Task: estimate the r2SCAN+rVV10 result for CH₇NO [Pbca].
Answer: a-axis electron effective mass 0.62 mₑ, electron effective mass along [001] 0.67 mₑ and conduction-band effective mass along b 2.9 mₑ

Task: estimate the r2SCAN meta-GGA result for CaYGa [Pnma].
Answer: 400–700 nm absorption cross section per volume of a sphere in water in the small-particle limit 18 μm²/μm³ and 700–1350 nm absorption cross section per volume of a sphere in water in the small-particle limit 3.8 μm²/μm³

Task: estimate the r2SCAN+U result for Sr₅Np₅O₁₈ [P-1].
Answer: convex hull distance ΔE_hull 0.0 meV/atom and crystal density 7.44 g cm⁻³

Task: estimate the r2SCAN+rVV10 result for CsAuSiSe₃ [C2/m].
Answer: main component Vzz of the EFG tensor at Cs 8.25 ×10²¹ V/m², EFG asymmetry (Cs) 0.11, absolute value of eQV_zz/h at the cesium nucleus 0.684 MHz, highest-frequency Cs NQR line 0.146 MHz, main component Vzz of the EFG tensor at Si -2.32 ×10²¹ V/m² and EFG asymmetry (Si) 0.89

Task: estimate the r2SCAN+rVV10 result for C28H34CuN4O6 [P-1].
Answer: elastic modulus c24 1.4 GPa, elastic modulus c25 2.4 GPa, elastic modulus c26 5.5 GPa, elastic modulus c34 -3.4 GPa, elastic modulus c35 4.3 GPa and elastic modulus c36 0.8 GPa

Task: estimate the r2SCAN meta-GGA result for ScCoGa2 [Pnma].
Answer: imaginary part of the interband dielectric function at 0.5 eV 39, imaginary part of the interband dielectric function at 0.75 eV 33, imaginary part of the interband dielectric function at 1 eV 27, imaginary part of the interband dielectric function at 1.25 eV 29, imaginary part of the interband dielectric function at 1.5 eV 25 and imaginary part of the interband dielectric function at 2 eV 23

Task: estimate the r2SCAN meta-GGA result for Sr₂PtZn₃Sn₄ [P-4m2].
Answer: imaginary part of the interband dielectric function at 3 eV 13 and imaginary part of the interband dielectric function at 5 eV 6.6

Task: estimate the r2SCAN+rVV10 result for Zn₃Al₂Te₆ [R3].
Answer: average volume per atom 29.8 A^3/atom

Task: estimate the r2SCAN+U+rVV10 result for ScVCl6 [C2/c].
Answer: number of 3d electrons per scandium atom in filled states 1.5, number of 3d electrons per vanadium atom in filled states 3.4, centre of gravity of the occupied V 3d states with respect to the top of the valence band -1.85 eV, number of 3p electrons per chlorine atom in filled states 5.4 and centre of gravity of the occupied Cl 3p states with respect to the top of the valence band -2.44 eV

Q: What does r2SCAN meta-GGA give for PbAm₂O₂ [I4/mmm]?
A: The imaginary part of the interband dielectric function at 0.5 eV is 34, the imaginary part of the interband dielectric function at 0.75 eV is 32, the imaginary part of the interband dielectric function at 1 eV is 26, the imaginary part of the interband dielectric function at 1.25 eV is 17, the imaginary part of the interband dielectric function at 1.5 eV is 9.9 and the imaginary part of the interband dielectric function at 2 eV is 3.2.

Task: estimate the r2SCAN meta-GGA result for Ti₉NbZn₂ [P4/mmm].
Answer: ρ × λ (worst axis) 32.4 ×10⁻¹⁶ Ω m²

Task: estimate the r2SCAN+rVV10 result for C₂₈H₃₀MnN₆O₈S₂ [P-1].
Answer: average Bader volume of N 14.7 Å³, average Bader volume of H 6.0 Å³, average Bader volume of Mn 10.1 Å³, average Bader volume of C 9.3 Å³, average Bader volume of O 17.2 Å³ and average Bader volume of S 32.9 Å³